Simulation summary

low-cristobalite SiO2(101) (single-silanol coverage: 4.9 nm⁻²), band of the O-H stretch of hydrogen-bonded OH bonded to Si (one mode per cell) at the reacting site after the step O-MoOCl3* + NH3 → O-MoOCl2(NH2)* + HCl (earlier: MoOCl4 binds at O-H and loses Cl as HCl), lateral cell size 1.6 nm² / r2SCAN+rVV10 (remark: the product may have lower forms) / d_avg of the bonds involved in the stretching mode: 0.977 Å / Cartesian force constant of the bonded pair projected onto the bond axis: 41.1 eV/Å² / length of the H···Cl hydrogen bond: 2.09 Å